Simulation summary

1. AlH2(dmap) adsorbed on Al/Cu-terminated η2-CuAl(001) (axes b < c < a), dmap: 1-dimethylamino-2-propoxide: rev-vdW-DF2 C–O bond distance in the adsorbate 1.43 angstrom, Al–N bond distance in the adsorbate 2.09 angstrom, d$_{max}$(C-N) within the adsorbate 1.49 angstrom, d$_{max}$(Al-H) within the adsorbate 1.79 angstrom